Computed values

Q: What does r2SCAN on r2SCAN+rVV10 geometries give for an N atom (in C2H6N; bonded to 2 C, and to 2 Mo of the surface) of reacted W(NtBu)2(NMe2)2 (split into C10H24N3W (on Mo) and C2H6N (on Mo)) on adsorbate-free Mo (110) facet (surface coverage 0.65 nm⁻²) (remark: other products may be lower)?
A: The N Bader charge (ground state) is -1.21 e, the final-state Bader charge of N, including the core-hole charge is -1.20 e and the adsorbate Bader electron gain in the core-hole state (overstates charge transfer) is 0.59.

Q: What does r2SCAN on r2SCAN+rVV10 geometries give for an N atom (bonded to 2 C and Hf, and to Hf of the surface; one of 2 alike) of intact adsorbed Hf(NMe2)4 on bare monoclinic HfO2(001) (coverage 0.95 per nm²) (remark: the surface is metastable, as it has a lower form; partly dissociated, with a bond stretched by over 18%; includes a rearrangement of the slab)?
A: The N Bader charge (ground state) is -1.34 e, the final-state Bader charge of N, including the core-hole charge is -1.22 e, the adsorbate Bader electron gain in the core-hole state (overstates charge transfer) is 0.24 and the difference between the highest and lowest initial-state N 1s shifts of like atoms is 0.32 eV.

Task: estimate the r2SCAN on r2SCAN+rVV10 geometries result for a surface N atom (bonded to 2 H and Si, and to Al of the adsorbate; donating 2 H bonds to N; 0.1 Å above the adsorbate-free surface's top heavy atom) beside intact adsorbed AlMe2Cl on β-Si3N4(10-10) (4.5 NH2/nm², 4.5 NH/nm²) (surface coverage 0.76 nm⁻²).
Answer: N Bader charge (ground state) -1.81 e and final-state Bader charge of N, including the core-hole charge -1.57 e

Task: estimate the r2SCAN on r2SCAN+rVV10 geometries result for an N atom (in N2, which has no bond to the surface; bonded to N; one of 2 alike) of reacted N2O (split into N2 (with no bond to the surface) and O (on Si)) on bare Si0.5Ge0.5(100), with buckled dimers (p(2×2)) (coverage 0.82 per nm²) (remark: one random arrangement of the alloy; other products may be lower; less sure, as electrons probably drifted into a level that the hole pulls down; a charge-transfer final state, so the main line may lie higher).
Answer: final-state Bader charge of N, including the core-hole charge -0.59 e and adsorbate Bader electron gain in the core-hole state (overstates charge transfer) 0.66

Q: What does DFT-r2SCAN give for nitrogen at the phosphorus position paired with hydrogen at an interstitial site in InP (charge +1, atom: N with 1 H at 1.03 Å and 3 In at 2.25 Å, part of the defect)?
A: The net Bader charge on N in the ground state is -1.21 e.

Q: What does r2SCAN on r2SCAN+rVV10 geometries give for an N atom (in C8H20N2OTa; bonded to 2 C and Ta) of the adsorbed product of the step O-Ta(NtBu)(NEt2)2* + H2O → O-Ta(NtBu)(NEt2)(OH)* + HNEt2 (earlier: Ta(NtBu)(NEt2)3 binds at O-H and loses NEt2 as HNEt2) on amorphous Ta2O5 with 4.7 OH groups/nm² (surface coverage 0.79 nm⁻²) (remark: one small patch, and a learned potential made the glass; the surface is metastable, as it has a lower form; the product may have lower forms)?
A: The N Bader charge (ground state) is -1.26 e, the final-state Bader charge of N, including the core-hole charge is -1.18 e and the adsorbate Bader electron gain in the core-hole state (overstates charge transfer) is 0.13.

Task: estimate the r2SCAN on r2SCAN+rVV10 geometries result for an N atom (in C2H6N; bonded to 2 C, and to C of the surface) of reacted SiMe3(NMe2) (split into C3H9Si (on O) and C3H9N (with CH3 from the slab, with no bond to the surface)) on α-cristobalite SiO2(101) surface with 4.9 OCH3 groups per nm² (surface coverage 0.61 nm⁻²) (remark: other products may be lower).
Answer: N Bader charge (ground state) -1.14 e, final-state Bader charge of N, including the core-hole charge -1.14 e and adsorbate Bader electron gain in the core-hole state (overstates charge transfer) 0.36

Q: What does DFT-r2SCAN give for calcium at the aluminum position paired with silicon at the aluminum position in AlN (charge 0, atom: N with 1 Si at 1.71 Å, 2 Al at 1.87 to 1.89 Å and 1 Ca at 2.23 Å, 1.7 Å from the defect)?
A: The net Bader charge on N in the ground state is -2.31 e and the change in N Bader charge relative to the perfect crystal is 0.09 e.

Q: What does r2SCAN on r2SCAN+rVV10 geometries give for an N atom (bonded to 3 C, and to Ta of the surface) of intact adsorbed NMe3 on bare cubic TaN(100), distorted (coverage 0.65 per nm²) (remark: the thin slab distorts; the surface is metastable, as it has a lower form)?
A: The N Bader charge (ground state) is -1.13 e.

Task: estimate the r2SCAN on r2SCAN+rVV10 geometries result for an N atom (in C6H18N3Sn; bonded to 2 C and Sn; one of 3 alike) of the adsorbed product of the step O-H* + Sn(NMe2)4 → O-Sn(NMe2)3* + HNMe2 on Ge(100)-(2×1), with one OH and one H on each dimer, and every OH on the same side of the row (coverage 0.78 per nm²) (remark: the product may have lower forms).
Answer: N Bader charge (ground state) -1.31 e, final-state Bader charge of N, including the core-hole charge -1.19 e, adsorbate Bader electron gain in the core-hole state (overstates charge transfer) 0.16 and difference between the highest and lowest initial-state N 1s shifts of like atoms 0.43 eV

Task: estimate the r2SCAN on r2SCAN+rVV10 geometries result for a surface N atom (bonded to H and 3 Ti, and to Zr of the adsorbate; donating an H bond to Cl; 0.1 Å above the adsorbate-free surface's top heavy atom; one of 3 alike) beside intact adsorbed ZrCl4 on (111) face of TiN with NH filling all positions of the missing next nitrogen layer (surface coverage 1.08 nm⁻²) (remark: an idealized termination).
Answer: N Bader charge (ground state) -1.60 e, final-state Bader charge of N, including the core-hole charge -1.42 e and difference between the highest and lowest initial-state N 1s shifts of like atoms 0.18 eV

Task: estimate the DFT-r2SCAN result for aluminum at the gallium position paired with beryllium at an interstitial site in GaN (charge state +2).
Answer: N Bader charge (mean of 2 atoms, 1.4 Å from defect centre) -2.01 e, q_Bader(N) for one atom 2.5 Å from the defect center -1.83 e, N Bader charge (mean of 2 atoms, 2.7 Å from defect centre) -1.84 e, Ga Bader charge (mean of 2 atoms, 2.7 Å from defect centre) 1.58 e, Ga Bader charge (mean of 2 atoms, 2.8 Å from defect centre) 1.59 e and q_Bader(N) for one atom 3.0 Å from the defect center -1.61 e

Task: estimate the r2SCAN on r2SCAN+rVV10 geometries result for an N atom (bonded to 3 C; one of 2 alike) of intact adsorbed 1,3-dimethylimidazol-2-ylidene on hydroxylated anatase TiO2(001), with 4.7 terminal OH per nm² (coverage 0.78 per nm²) (remark: the real surface's full reconstruction is left out; at best metastable, as a reacted form is lower).
Answer: N Bader charge (ground state) -1.33 e, final-state Bader charge of N, including the core-hole charge -1.22 e and adsorbate Bader electron gain in the core-hole state (overstates charge transfer) 0.17